Crystal; Case; Method; Remark; Result
hydroxylated monoclinic-phase HfO2(001) at 7.6 bridging OH per nm²; "reaction O-H* + O-Sn(NMe2)3* → (O)2Sn(NMe2)2* + HNMe2 (later ligand exchange; following O-H* + Sn(NMe2)4 → O-Sn(NMe2)3* + HNMe2; the grafted Sn is bonded to two O and one OH of the surface), 1.06 nm² supercell"; r2SCAN+rVV10; -; "E_HOMO − E_vac of the slab after the reaction step with any gaseous product removed -5.11 eV; slab ε_LUMO referenced to the vacuum level (after the step, any evolved gas removed) -1.74 eV; reaction-induced change in the cell's outward surface dipole, with any gaseous byproduct removed, relative to the surface before the step 0.23 e Å"
4H-SiC(000-1) with an adlayer of H; "reaction CH4(g) + H* → CH3* + H2(g) (exchange with a surface group; the two bonds swap partners) at a surface C atom, 0.98 nm² supercell"; r2SCAN+rVV10; its k-points omit Γ, so the gap may be too wide; "slab HOMO energy vs. vacuum before reaction -4.18 eV; slab ε_LUMO referenced to the vacuum level (before reaction) -0.94 eV"
β-Si3N4(0001) (NH2: 6.0/nm², NH: 6.0/nm²); reaction N-H* + Al(iBu)3 → N-Al(iBu)2* + isobutane (first ligand exchange), 1.50 nm² supercell; r2SCAN+rVV10; -; "slab HOMO energy vs. vacuum before reaction -4.24 eV; slab ε_LUMO referenced to the vacuum level (before reaction) -0.54 eV; outward dipole moment of the cell at the transition state relative to the unreacted surface -0.35 e Å"
silicon (100) surface in the 2×1 reconstruction with one hydrogen atom at each end of every dimer; etch step (*Si)2(*SiH)SiBr + Br2(g) → (*Si)2SiBr2 + *SiHBr (Br2 breaking the Si-Si dimer bond), 1.18 nm² surface cell; r2SCAN+rVV10; its k-points omit Γ, so the gap may be too wide; "slab HOMO energy vs. vacuum before the reaction step -5.46 eV; position of the slab's lowest empty level prior to reaction, with the vacuum level set to zero -3.78 eV"
amorphous InGaZnO4 with 6.9 OH per nm²; reaction O-H* + Sn(OMe)4 → O-Sn(OMe)3* + MeOH (first ligand exchange), 1.16 nm² cell; r2SCAN+rVV10; one patch of a glass that a learned potential made; "slab HOMO energy vs. vacuum before reaction -5.87 eV; slab ε_LUMO referenced to the vacuum level (before reaction) -4.00 eV; outward dipole moment of the cell at the transition state relative to the unreacted surface -0.16 e Å"
α-cristobalite SiO2(101) with 4.9 single silanols per nm²; "reaction O-AlH2(NEtMe2)* + H2O → O-AlH(OH)(NEtMe2)* + H2 (co-reactant's ligand exchange; following O-H* + AlH3(NEtMe2) → O-AlH2(NEtMe2)* + H2; the grafted Al is bonded to one O of the surface), 1.63 nm² cell"; r2SCAN+rVV10; -; "E_HOMO − E_vac of the slab after the reaction step with any gaseous product removed -6.76 eV; slab ε_LUMO referenced to the vacuum level (after the step, any evolved gas removed) -0.82 eV; reaction-induced change in the cell's outward surface dipole, with any gaseous byproduct removed, relative to the surface before the step 0.10 e Å"
monolayer MoSe2; etch step ClF3(g) → ClF2 (near the surface, with no covalent bond to it) + F (on 1 Se), where the ClF2 is held as an anion (ClF3 breaking its Cl-F bond), 1.51 nm² cell; r2SCAN+rVV10; its k-points omit Γ, so the gap may be too wide; "slab HOMO energy vs. vacuum before the reaction step -5.63 eV; position of the slab's lowest empty level prior to reaction, with the vacuum level set to zero -3.97 eV"
otherwise H-covered Si(001)-2×1; "reaction Ga(CH3)2* + H* → GaCH3* + CH4(g) (elimination from an adsorbed fragment; the group's CH3 leaves with the other site's H) at the two atoms of one dimer (Ge-Ga(CH3)2 and Ge-H), 2.36 nm² cell"; r2SCAN+rVV10; its k-points omit Γ, so the gap may be too wide; "slab HOMO energy vs. vacuum before reaction -5.20 eV; slab ε_LUMO referenced to the vacuum level (before reaction) -3.21 eV; E_HOMO − E_vac of the slab after the reaction step with any gaseous product removed -4.83 eV"
α-Al2O3(0001) hydroxylated to 15.3 bridging OH/nm²; "reaction O-ZnEt* + H2O → O-Zn(OH)* + C2H6 (co-reactant's ligand exchange; following O-H* + ZnEt2 → O-ZnEt* + C2H6; the grafted Zn is bonded to one O and two OH of the surface), 1.37 nm² supercell"; r2SCAN+rVV10; the reference surface relaxed to a lower form; "E_HOMO − E_vac of the slab after the reaction step with any gaseous product removed -6.04 eV; slab ε_LUMO referenced to the vacuum level (after the step, any evolved gas removed) -1.12 eV; reaction-induced change in the cell's outward surface dipole, with any gaseous byproduct removed, relative to the surface before the step -0.14 e Å"